Simulation summary

## triclinic MnNbBO₅ [No. 2]
r2SCAN+U results
maximum local magnetic moment: 4.15 Bohr magnetons
μ_0M_s: 0.00 T
lowest energy among non-FM spin configurations, referenced to FM: -2 meV per magnetic atom

## cubic LiNi₂Si [No. 225]
r²SCAN results
r2SCAN square-wire resistivity ρ (w = 8 nm, T = 300 K): 15.2 uOhm cm

## ReRuB [Cmmm], (100) surface
r²SCAN results
remark: perhaps lowered by a distortion
surface formation energy: 1.35 J m⁻²

## (1 1 1̄) monoclinic LaCuTeSe surface [No. 14]
r2SCAN+rVV10 results
ionization energy: 4.81 eV

## rhombohedral BeGaBO₄ [No. 146]
a learned potential, quasi-harmonic to first order, on a structure that the potential relaxed and DFT didn't results
linear thermal expansion coefficient αc at 300 K calculated with a machine learning interatomic potential: 2.7 10⁻⁶/K

## rhombohedral Hf₂O(SO₄)₃ [No. 167]
HSE results
calculated Eg (direct): 6.87 eV
calculated electronic band gap Eg with SOC included: 6.84 eV

## tetragonal Co₃PtAl₄ [No. 123]
r2SCAN, with independent particles results
k (film, λ = 193 nm): 2.01
n (film, λ = 193 nm): 2.35
layer thickness d (OD = 3, λ = 193 nm): 52 nm

## wurtzite CdO
a switching path (energies and Berry phases in r2SCAN) results
intrinsic ferroelectric switching field Esw: 11.6 MV/cm

## Nb4Pb3Te [P4/nmm]
r2SCAN+rVV10 results
calculated bandgap energy: 0.00 eV

## hexagonal Ni₃GaTe₂ [No. 194]
r2SCAN+rVV10 results
heat of formation: -0.31 eV per atom

## Sn6GeAs7 [R-3]
r²SCAN results
heat of formation: -0.01 eV per atom

## rhombohedral Cu₉Cd₃SnSb₃S₁₃ [No. 146], temperature: 300
r²SCAN results
lattice thermal conductivity along the most conductive direction at 300 K (BTE, r2SCAN): 0.71 W/m·K
average LTC at 300 K excluding isotope scattering, from r2SCAN Boltzmann transport calculations: 0.65 W/m·K
relative weight of four-phonon processes in the scattering of heat-conducting phonons at 300 K (r2SCAN Boltzmann transport): 18.0 %
mean free path above which phonons carry half of the heat at 300 K (Boltzmann transport, r²SCAN): 30.8 nm
lattice thermal conductivity along the a axis at 300 K from the Boltzmann transport equation with r2SCAN: 0.62 W/m·K
phonon thermal conductivity along b at 300 K from r²SCAN Boltzmann transport calculations: 0.62 W/m·K

## tetragonal K₂P₂TeO₈ [No. 100], gap: G0W0
the Bethe-Salpeter equation (on r2SCAN's bands, from G0W0's gap) results
calculated E_opt (lowest bright exciton, QP gap from G0W0): 5.99 eV

## cubic Li₁₆Cu₅Al₁₁ [No. 217]
r²SCAN results
localised surface plasmon Q factor (−ε1/ε2) for 633 nm light: 2.80
reflectivity at 633 nm: 79 %
a* minus b* in the CIE L*a*b* colour space: 63

## (1 1 0) cubic NiS surface [No. 225], spin-unpolarized
r²SCAN results
electron work function: 4.84 eV

## triclinic Rb₂Ba₄Sn₇Sb₂O₂₄ [No. 2]
r²SCAN results
heat of formation: -2.09 eV per atom

## Ga2Se5 [I4/m]
vdW-DF-cx results
heat of formation: -0.38 eV per atom

## triclinic Cs₆K₄Pd₃Pt₂C₁₀ [No. 1]
r²SCAN results
bulk elastic modulus: 35 GPa

## rhombohedral BaSbO₃ [No. 148]
r2SCAN+rVV10 results
mass per unit volume: 6.73 g/cm3
E_hull (compound itself excluded from the hull): 37 meV per atom
cohesive energy: 4.96 eV per atom

## Cu11CoIn4S16 [P-4m2]
r2SCAN+rVV10 results
mass per unit volume: 4.75 g/cm3
E_hull (compound itself excluded from the hull): 27 meV per atom
cohesive energy: 3.91 eV per atom
density of states at the Fermi level: 0.59 per eV per atom

## Hf3Mo4S14 [P312]
r2SCAN+rVV10 results
heat of formation: -1.33 eV per atom

## 1T-ZrS₂
HSE06, on the structure from r2SCAN+rVV10 results
optical dielectric constant ε∞ calculated with HSE06: 7.34
observed: electronic permittivity = 9.23 (CdI2 type, in the basal plane, 298 K, infrared reflectance)

## tetragonal Ac₂CuO₄ [No. 139]
r2SCAN+U results
bulk elastic modulus: 151 GPa

## rhombohedral BaSn(BO₃)₂ [No. 148]
HSE results
calculated bandgap energy: 5.73 eV